formula	space group	method	other spins edge below the valence band top [eV]	other spins edge above the conduction band bottom [eV]
Ca₂SnMoO₆	P2₁/c	r²SCAN	2.93	0.72
MgZnV₂O₆	Cm	r2SCAN+U	1.56	0.72
NaMgTiCl₆	C2/c	r2SCAN+U	1.69	0.65
K2CuP4O12	Cc	r2SCAN+U	0.07	2.98
RaSr₂Mn₂Si₄O₁₄	C2	r2SCAN+U	0.67	1.84
YNiF₆	P1̄	r2SCAN+U	0.79	1.45
Ra2Cu3O4Br2	I4/mmm	r2SCAN+U	0.97	0.02
CaBi₂ScO₆	R3	r²SCAN	0.25	3.34